CrRh₂ (space group I4/mmm) by r2SCAN → formation energy 0.0 eV/atom